Simulation summary

compound, space group, system, method, remark, result
HfTiTa2Nb2C6, P3m1, +2.4% uniaxial strain along [0001], r²SCAN+SOC, -, density of electronic states g(E) within roughly 0.4 eV on either side of the Fermi level 0.294 states/eV per atom
La5Ge3, "P63/mcm, hexagonal", -, DFT (PBEsol), -, density of electronic states g(E) within roughly 0.4 eV on either side of the Fermi level 0.999 states/eV per atom
W3ReTe8, "P-6m2, hexagonal", P = 1.5 GPa, DFT (PBEsol), doubtful, density of electronic states g(E) within roughly 0.4 eV on either side of the Fermi level 0.285 states/eV per atom
YAg2Al3, P6/mmm, -, DFT (PBEsol), -, density of electronic states g(E) within roughly 0.4 eV on either side of the Fermi level 0.396 states/eV per atom
Ti3Co2Ni2Si5, "Pmm2, orthorhombic", +2% (001) biaxial strain, r2SCAN meta-GGA, -, density of electronic states g(E) within roughly 0.4 eV on either side of the Fermi level 0.417 states/eV per atom
Ta3Mo2CrN6, "P3m1, trigonal", "under biaxial strain of +1% in the (0001) plane, other dimensions fixed", DFT (PBE), -, density of electronic states g(E) within roughly 0.4 eV on either side of the Fermi level 0.453 states/eV per atom
Pd2TeSe3, "P21, monoclinic", -2.25% (010) biaxial strain, DFT-LDA, -, density of electronic states g(E) within roughly 0.4 eV on either side of the Fermi level 0.544 states/eV per atom
CoCu5Sn6, "P-3m1, trigonal", -, DFT (PBEsol), -, density of electronic states g(E) within roughly 0.4 eV on either side of the Fermi level 0.459 states/eV per atom
MnOsPtGa, "R3m, rhombohedral", "ε_[0001] = +3%, uniaxial", DFT (PBE), -, "density of electronic states g(E) within roughly 0.4 eV on either side of the Fermi level 0.609 states/eV per atom; maximum atom-resolved spin moment 3.453 μB; E(ε) − E(0) 10.25 meV per atom; uniaxial stress (+ tensile, − compressive) 7.473 GPa"
Sn4GeSi7, "Cm, monoclinic", "ε_[010] = +1%, uniaxial", r2SCAN meta-GGA, -, "density of electronic states g(E) within roughly 0.4 eV on either side of the Fermi level 0.091 states/eV per atom; E(ε) − E(0) 0.714 meV per atom; uniaxial stress (+ tensile, − compressive) 1.031 GPa"
HfNb7C2N6, "Pmm2, orthorhombic", -, revTPSS, -, density of electronic states g(E) within roughly 0.4 eV on either side of the Fermi level 0.438 states/eV per atom
spinel Mg2VO4, -, non-spin-polarized, DFT-LDA, "doubtful: the average over energy may be far from the value at the Fermi level itself, and can even change the other way", density of electronic states g(E) within roughly 0.4 eV on either side of the Fermi level 0.716 states/eV per atom